Compound  Space group  System  Functional  Remark  Work function [eV]
InZn3  -  (001) thin film, thickness ≈ 8 Å, Cd substituted for the outermost In  HSE06  -  4.2
TiAlV2C4  C2/m  (010) surface, 4.4 Å film  PBEsol  doubtful: the cells may differ in a second way, such as a distortion that only some of them made, so their differences needn't come from the stated change  4.6
FeTlSe2 (100)  C2/m, No. 12  10.3-Å-thick slab  PBEsol  not the ground state; doubtful  4.0
Ga3PtBa  -  (100) thin film, approximately 11 Å thick  HSE12s  -  3.6
Sn4SbAs2 (101)  I-42m, No. 121  15.7-Å-thick slab  LDA  -  4.4
AuAg8  I4/mmm  (110) surface, 18.2 Å film  r²SCAN  -  4.2
Co2Cu2In3Sb3 (11-20)  P3m1, No. 156  6.2-Å-thick slab  PBEsol  -  4.2
Al3PdCo2 (110)  P4/mmm, No. 123  4.0-Å-thick slab  r2SCAN+rVV10  -  4.9
MnBaN3  -  (100) thin film, approximately 8 Å thick, indexed in the ordered unit cell, with Tc on the outermost Mn sites  r²SCAN  -  3.8
AuAg2In  I-4m2  (100) surface, 8.3 Å film  MS1  doubtful  4.2
YIr2B2  Fddd  (010) surface, 9.2 Å film  LDA  -  4.6
AlPtLa2 (11-20)  R3m, No. 160  11.3-Å-thick slab  r²SCAN  -  3.2
Ag2AsS3 (010)  Imm2, No. 44  5.7-Å-thick slab  HSE06  -  5.5
Pd4Cr (001)  I4/m, No. 87  5.8-Å-thick slab  r2SCAN+rVV10  not the ground state  4.8
Ir2ZrSi  -  (001) thin film, slab thickness of about 10 Å, surface indexed in the ordered cell  MS-PBEl  -  4.4
AgAlSe2  R-3m  (10-10) surface, 6.4 Å film  PBEsol  -  4.8
InTi2Hf3 (010)  Cmmm, No. 65  13.2-Å-thick slab  HSE06  -  3.9
PdCd  P4/mmm  (110) surface, 4.2 Å film  mBEEF  -  4.3
PaCl4 (001)  I4_1/amd, No. 141  11.2-Å-thick slab  PBEsol  doubtful  4.5
TiIr5  Cmmm  (100) surface, 7.6 Å film  rev-vdW-DF2  -  5.3
Sc3Te4  C2/m  (110) surface, 11.6 Å film  LDA  -  4.4
AgMnSe2  R3m  (11-20) surface, 3.7 Å film  r²SCAN  not the ground state  5.3
Nb2FeS6  C2/m, No. 12  ultrathin sheet, 1 layer thick  r2SCAN+rVV10  -  5.6
AlAuCa (10-10)  P-62m, No. 189  6.2-Å-thick slab  r²SCAN  -  2.7
Ag3O4 (010)  P2_1/c, No. 14  9.2-Å-thick slab  vdW-DF-C09  -  6.3
IrBaGe (100)  P4/nmm, No. 129  4.2-Å-thick slab  r2SCAN+SOC  -  2.6
NbTiGe (10-10)  P-62m, No. 189  17.8-Å-thick slab  BEEF-vdW  -  4.3
Sn2Co2Ca (101)  I4/mmm, No. 139  3.9-Å-thick slab  PBEsol  -  4.4
Pd3MgP (010)  P2_1/m, No. 11  3.9-Å-thick slab  PBEsol  -  4.5
RuWV (100)  P4/nmm, No. 129  4.5-Å-thick slab  rev-vdW-DF2  -  4.3
Zr2Ti3Ge4  P21/c  (010) surface, 3.4 Å film  PBEsol  -  3.6
WTiSi (100)  Pnma, No. 62  10.0-Å-thick slab  vdW-DF-cx  -  3.5